* SrCu<sub>4</sub>Sn<sub>2</sub> [I4/mcm, #140], n-type carriers: r2SCAN + SOC (remark: The undoped crystal's own electrons and holes change the coefficient by 10 μV/K or more up to 10²¹ per cm³ at 300 K, up to 10²¹ at 600 K and up to 10²¹ at 900 K, and the second set's often at heavier doping and lower temperature too. Those values, of which some even have their sign reversed, hang on the overlap, and on giving electrons and holes the same relaxation time. r2SCAN can close a real gap) peak τ-scaled power factor σS²/τ at room temperature 0.089 ×10¹⁰ W/(m K² s), peak τ-scaled power factor σS²/τ at 600 K 0.26 ×10¹⁰ W/(m K² s), peak τ-scaled power factor σS²/τ at 900 K 0.61 ×10¹⁰ W/(m K² s)